Within DFT (r2SCAN), a Ga atom (bonded to 4 O; 3.76 Å from the defect) at interstitial H (charge -1; as a hydroxyl; nearest metals Ga at 2.3 Å, In at 2.6 Å, In at 2.7 Å, Ga at 2.7 Å and Ga at 2.7 Å) in amorphous In-Ga-O with In:Ga = 1:1 (remark: not checked against measurements; a learned potential made the glass; metals trap two of the electrons, and in HSE06 such forms are almost never as stable as charge +1; includes a lasting rearrangement of the glass; without the cell's charged background, about 0.2 eV higher per unit of positive charge; with the core hole its sign may differ) is found to have a Ga 1s binding energy shift in the initial-state approximation, relative to the Ga mean in the pristine film of 0.06 eV and an initial-state Ga 1s core-level shift (CLS) from the same atom's binding energy in the pristine structure of 0.04 eV. A Ga atom (with a share of the trapped electrons; neighbours O at 1.84, 1.90 and 2.18 Å; H at 1.84 Å; nearest metal Ga at 2.38 Å; 1.49 Å from the defect) at an O vacancy holding one H (charge -1; as H on metal; the missing O was bonded to 2 Ga and 1 Zn; nearest metals Ga at 1.5 Å, Ga at 1.7 Å, Zn at 2.3 Å, Ga at 3.2 Å and Ga at 3.3 Å) in amorphous InGaZnO_x (In/Ga/Zn molar ratio 1/3/2) was studied in DFT (r2SCAN) (remark: not checked against measurements; a learned potential made the glass; metals trap two of the electrons, and in HSE06 such forms are almost never as stable as charge +1; without the cell's charged background, about 0.2 eV higher per unit of positive charge; with the core hole its sign may differ), where its Ga 1s binding energy shift in the initial-state approximation, relative to the Ga mean in the pristine film equals -0.04 eV and its initial-state Ga 1s core-level shift (CLS) from the same atom's binding energy in the pristine structure equals 0.14 eV. A Ga atom (bonded to 4 O; 2.73 Å from the defect) at interstitial H (charge +1; as a hydroxyl; nearest metals Ga at 2.3 Å, Ga at 2.4 Å, Ga at 2.7 Å, Ga at 3.0 Å and Ga at 3.0 Å) in amorphous In-Ga-Zn oxide (In:Ga:Zn = 1:4:1) was studied in DFT (r2SCAN) (remark: not checked against measurements; a learned potential made the glass; without the cell's charged background, about 0.2 eV higher per unit of positive charge; with the core hole its sign may differ), where its Ga 1s binding energy shift in the initial-state approximation, relative to the Ga mean in the pristine film equals -0.09 eV and its initial-state Ga 1s core-level shift (CLS) from the same atom's binding energy in the pristine structure equals 0.06 eV. A Ga atom (bonded to 4 O; 3.96 Å from the defect) at interstitial H (charge -1; as a hydroxyl; nearest metals Zn at 2.6 Å, Zn at 2.7 Å, In at 2.7 Å, Ga at 3.0 Å and Zn at 3.2 Å) in amorphous InGaZnO_x (In/Ga/Zn molar ratio 2/1/2) was studied in DFT (r2SCAN) (remark: not checked against measurements; a learned potential made the glass; it may ionize in a larger cell; metals trap two of the electrons, and in HSE06 such forms are almost never as stable as charge +1; includes a lasting rearrangement of the glass; without the cell's charged background, about 0.2 eV higher per unit of positive charge; with the core hole its sign may differ), where its Ga 1s binding energy shift in the initial-state approximation, relative to the Ga mean in the pristine film equals 0.07 eV and its initial-state Ga 1s core-level shift (CLS) from the same atom's binding energy in the pristine structure equals -0.01 eV. Within DFT (r2SCAN), a Ga atom (bonded to 4 O; 2.87 Å from the defect) at an O vacancy (charge 0; the missing O was bonded to 2 Ga and 1 Zn; nearest metals Zn at 1.5 Å, Ga at 1.9 Å, Ga at 2.4 Å, Ga at 2.9 Å and Zn at 3.2 Å) in amorphous Ga-Zn-O with Ga:Zn = 1:2 (remark: not checked against measurements; a learned potential made the glass; includes a lasting rearrangement of the glass; with the core hole its sign may differ) is found to have a Ga 1s binding energy shift in the initial-state approximation, relative to the Ga mean in the pristine film of -0.31 eV and an initial-state Ga 1s core-level shift (CLS) from the same atom's binding energy in the pristine structure of -0.07 eV. A Ga atom (bonded to 4 O; 2.72 Å from the defect) at an O vacancy (charge +2; the missing O was bonded to 3 Ga; nearest metals Ga at 1.6 Å, Ga at 2.1 Å, Ga at 2.7 Å, Ga at 2.7 Å and In at 3.2 Å) in amorphous InGaZnO4 generated with a cooling rate of 3 K/ps was studied in DFT (r2SCAN) (remark: not checked against measurements; a learned potential made the glass; includes a lasting rearrangement of the glass; without the cell's charged background, about 0.2 eV higher per unit of positive charge; with the core hole its sign may differ), where its Ga 1s binding energy shift in the initial-state approximation, relative to the Ga mean in the pristine film equals -0.01 eV and its initial-state Ga 1s core-level shift (CLS) from the same atom's binding energy in the pristine structure equals 0.03 eV. Within DFT (r2SCAN), a Ga atom (bonded to 5 O; 2.77 Å from the defect) at interstitial H (charge +1; as a hydroxyl; nearest metals Ga at 2.5 Å, Ga at 2.6 Å, In at 2.8 Å, Ga at 2.8 Å and In at 2.9 Å) in amorphous In-Ga-O with In:Ga = 1:5 (remark: not checked against measurements; a learned potential made the glass; without the cell's charged background, about 0.2 eV higher per unit of positive charge; with the core hole its sign may differ) is found to have a Ga 1s binding energy shift in the initial-state approximation, relative to the Ga mean in the pristine film of -0.35 eV and an initial-state Ga 1s core-level shift (CLS) from the same atom's binding energy in the pristine structure of 0.08 eV. A Ga atom (bonded to 5 O; 3.05 Å from the defect) at interstitial H (charge -1; as a hydroxyl; nearest metals Zn at 2.5 Å, Zn at 2.8 Å, In at 2.8 Å, In at 2.8 Å and Zn at 2.8 Å) in amorphous In-Ga-Zn oxide (In:Ga:Zn = 5:1:3) was studied in DFT (r2SCAN) (remark: not checked against measurements; a learned potential made the glass; it may ionize in a larger cell; metals trap two of the electrons, and in HSE06 such forms are almost never as stable as charge +1; includes a lasting rearrangement of the glass; without the cell's charged background, about 0.2 eV higher per unit of positive charge; with the core hole its sign may differ), where its Ga 1s binding energy shift in the initial-state approximation, relative to the Ga mean in the pristine film equals 0.14 eV and its initial-state Ga 1s core-level shift (CLS) from the same atom's binding energy in the pristine structure equals -0.09 eV. Within DFT (r2SCAN), a Ga atom (bonded to 5 O; 3.35 Å from the defect) at an O vacancy (charge +2; the missing O was bonded to 2 In and 1 Ga; nearest metals In at 2.2 Å, In at 2.3 Å, Ga at 2.8 Å, Ga at 3.3 Å and Ga at 3.5 Å) in amorphous In-Ga-O with In:Ga = 1:2 (remark: not checked against measurements; a learned potential made the glass; includes a lasting rearrangement of the glass; without the cell's charged background, about 0.2 eV higher per unit of positive charge; with the core hole its sign may differ) is found to have a Ga 1s binding energy shift in the initial-state approximation, relative to the Ga mean in the pristine film of 0.23 eV and an initial-state Ga 1s core-level shift (CLS) from the same atom's binding energy in the pristine structure of 0.16 eV. Within DFT (r2SCAN), a Ga atom (with a share of the trapped electrons; neighbours O at 1.87, 1.89 and 1.91 Å; nearest metal Ga at 2.42 Å; 1.61 Å from the defect) at an O vacancy holding one H (charge -1; as H on metal; the missing O was bonded to 2 Ga and 1 Zn; nearest metals Ga at 1.6 Å, Ga at 1.6 Å, Zn at 2.3 Å, Ga at 2.9 Å and Ga at 3.1 Å) in amorphous Ga-Zn-O with Ga:Zn = 5:1 (remark: not checked against measurements; a learned potential made the glass; metals trap two of the electrons; without the cell's charged background, about 0.2 eV higher per unit of positive charge; with the core hole its sign may differ) is found to have a Ga 1s binding energy shift in the initial-state approximation, relative to the Ga mean in the pristine film of -0.20 eV and an initial-state Ga 1s core-level shift (CLS) from the same atom's binding energy in the pristine structure of 0.17 eV. Within DFT (r2SCAN), a Ga atom (bonded to 5 O; 3.39 Å from the defect) at an O vacancy with one H 3.9 Å away (charge -1; as H on metal; the missing O was bonded to 1 In, 2 Ga and 1 Zn; the metals nearest to the vacant site are Zn at 1.5 Å, Ga at 1.8 Å, Ga at 2.1 Å, Zn at 2.6 Å and In at 3.6 Å) in amorphous InGaZnO_x (In/Ga/Zn molar ratio 2/3/1) (remark: not checked against measurements; a learned potential made the glass; metals trap two of the electrons, and in HSE06 such forms are almost never as stable as charge +1; without the cell's charged background, about 0.2 eV higher per unit of positive charge; with the core hole its sign may differ) is found to have a Ga 1s binding energy shift in the initial-state approximation, relative to the Ga mean in the pristine film of 0.30 eV and an initial-state Ga 1s core-level shift (CLS) from the same atom's binding energy in the pristine structure of 0.38 eV. Within DFT (r2SCAN), a Ga atom (with a share of the trapped electrons; neighbours O at 1.89, 1.89 and 1.95 Å; nearest metal In at 2.88 Å; 1.5 Å from the defect) at an O vacancy (charge 0; the missing O was bonded to 3 In and 1 Ga; nearest metals Ga at 1.5 Å, In at 2.2 Å, In at 2.2 Å, In at 2.8 Å and In at 3.6 Å) in amorphous InGaZnO_x (In/Ga/Zn molar ratio 10/1/1) (remark: not checked against measurements; a learned potential made the glass; the structure isn't a minimum in HSE06; includes a lasting rearrangement of the glass; with the core hole its sign may differ) is found to have a Ga 1s binding energy shift in the initial-state approximation, relative to the Ga mean in the pristine film of 0.19 eV and an initial-state Ga 1s core-level shift (CLS) from the same atom's binding energy in the pristine structure of 0.16 eV. Within DFT (r2SCAN), a Ga atom (bonded to 4 O; 3.67 Å from the defect) at an O vacancy (charge 0; the missing O was bonded to 1 Ga and 2 Zn; nearest metals Ga at 1.4 Å, Zn at 1.5 Å, Zn at 1.8 Å, Ga at 3.3 Å and Ga at 3.4 Å) in amorphous Ga-Zn-O with Ga:Zn = 1:1 (remark: not checked against measurements; a learned potential made the glass; with the core hole its sign may differ) is found to have a Ga 1s binding energy shift in the initial-state approximation, relative to the Ga mean in the pristine film of -0.13 eV and an initial-state Ga 1s core-level shift (CLS) from the same atom's binding energy in the pristine structure of -0.09 eV. A Ga atom (bonded to 4 O; 3.80 Å from the defect) at an O vacancy holding one H (charge +1; as H on metal; the missing O was bonded to 2 Ga and 1 Zn; nearest metals Ga at 1.9 Å, Zn at 2.0 Å, Ga at 2.5 Å, Ga at 2.5 Å and Zn at 3.5 Å) in amorphous Ga-Zn-O with Ga:Zn = 2:1 was studied in DFT (r2SCAN) (remark: not checked against measurements; a learned potential made the glass; includes a lasting rearrangement of the glass; without the cell's charged background, about 0.2 eV higher per unit of positive charge; with the core hole its sign may differ), where its Ga 1s binding energy shift in the initial-state approximation, relative to the Ga mean in the pristine film equals 0.22 eV and its initial-state Ga 1s core-level shift (CLS) from the same atom's binding energy in the pristine structure equals 0.42 eV. A Ga atom (bonded to 4 O; 3.52 Å from the defect) at interstitial H (charge +1; as a hydroxyl; nearest metals Ga at 2.5 Å, Zn at 2.6 Å, In at 3.0 Å, Zn at 3.0 Å and Zn at 3.1 Å) in amorphous InGaZnO_x (In/Ga/Zn molar ratio 1/3/6) was studied in DFT (r2SCAN) (remark: not checked against measurements; a learned potential made the glass; without the cell's charged background, about 0.2 eV higher per unit of positive charge; with the core hole its sign may differ), where its Ga 1s binding energy shift in the initial-state approximation, relative to the Ga mean in the pristine film equals -0.06 eV and its initial-state Ga 1s core-level shift (CLS) from the same atom's binding energy in the pristine structure equals 0.07 eV. A Ga atom (bonded to 4 O; 3.41 Å from the defect) at an O vacancy (charge 0; the missing O was bonded to 1 In, 1 Ga and 1 Zn; nearest metals Zn at 1.5 Å, Ga at 1.7 Å, In at 2.5 Å, In at 3.1 Å and Ga at 3.4 Å) in amorphous InGaZnO_x (In/Ga/Zn molar ratio 3/2/1) was studied in DFT (r2SCAN) (remark: not checked against measurements; a learned potential made the glass; with the core hole its sign may differ), where its Ga 1s binding energy shift in the initial-state approximation, relative to the Ga mean in the pristine film equals 0.19 eV and its initial-state Ga 1s core-level shift (CLS) from the same atom's binding energy in the pristine structure equals -0.06 eV. A Ga atom (bonded to 4 O; 3.29 Å from the defect) at an O vacancy holding two H (charge 0; as two H on metals; the missing O was bonded to 1 In and 2 Ga; nearest metals Ga at 2.0 Å, Ga at 2.1 Å, In at 2.4 Å, In at 2.9 Å and Ga at 3.6 Å) in amorphous In-Ga-O with In:Ga = 2:1 was studied in DFT (r2SCAN) (remark: not checked against measurements; a learned potential made the glass; with the core hole its sign may differ), where its Ga 1s binding energy shift in the initial-state approximation, relative to the Ga mean in the pristine film equals 0.34 eV and its initial-state Ga 1s core-level shift (CLS) from the same atom's binding energy in the pristine structure equals -0.04 eV. Within DFT (r2SCAN), a Ga atom (bonded to 5 O; 3.24 Å from the defect) at an O vacancy holding two H (charge +2; as one H on metal and a hydroxyl; the missing O was bonded to 3 Ga; nearest metals Ga at 1.8 Å, Ga at 1.9 Å, Ga at 2.3 Å, Ga at 3.0 Å and Ga at 3.7 Å) in amorphous Ga2O3 (remark: not checked against measurements; a learned potential made the glass; without the cell's charged background, about 0.2 eV higher per unit of positive charge; with the core hole its sign may differ) is found to have a Ga 1s binding energy shift in the initial-state approximation, relative to the Ga mean in the pristine film of 0.36 eV and an initial-state Ga 1s core-level shift (CLS) from the same atom's binding energy in the pristine structure of -0.01 eV. A Ga atom (with a share of the trapped electrons; neighbours O at 1.87, 1.88 and 1.88 Å; nearest metal Ga at 2.40 Å; 2.48 Å from the defect) at an O vacancy holding one H (charge -1; as H on metal; the missing O was bonded to 1 In and 2 Ga; nearest metals Ga at 1.7 Å, Ga at 2.1 Å, Ga at 2.5 Å, In at 3.2 Å and In at 3.4 Å) in amorphous InGaZnO_x (In/Ga/Zn molar ratio 1/2/1) was studied in DFT (r2SCAN) (remark: not checked against measurements; a learned potential made the glass; metals trap two of the electrons, and in HSE06 such forms are almost never as stable as charge +1; includes a lasting rearrangement of the glass; without the cell's charged background, about 0.2 eV higher per unit of positive charge; with the core hole its sign may differ), where its Ga 1s binding energy shift in the initial-state approximation, relative to the Ga mean in the pristine film equals -0.45 eV and its initial-state Ga 1s core-level shift (CLS) from the same atom's binding energy in the pristine structure equals -0.23 eV. A Ga atom (with a share of the trapped electrons; neighbours O at 1.86, 1.91 and 2.00 Å; nearest metal In at 2.85 Å; 3.43 Å from the defect) at an O vacancy holding one H (charge -1; as H on metal; the missing O was bonded to 2 In and 2 Ga; nearest metals Ga at 1.8 Å, In at 2.3 Å, In at 2.6 Å, Ga at 3.4 Å and Ga at 3.5 Å) in amorphous In-Ga-O with In:Ga = 3:1 was studied in DFT (r2SCAN) (remark: not checked against measurements; a learned potential made the glass; the structure isn't a minimum in HSE06; it may ionize in a larger cell; metals trap two of the electrons, and in HSE06 such forms are almost never as stable as charge +1; includes a lasting rearrangement of the glass; without the cell's charged background, about 0.2 eV higher per unit of positive charge; with the core hole its sign may differ), where its Ga 1s binding energy shift in the initial-state approximation, relative to the Ga mean in the pristine film equals 0.28 eV and its initial-state Ga 1s core-level shift (CLS) from the same atom's binding energy in the pristine structure equals 0.02 eV.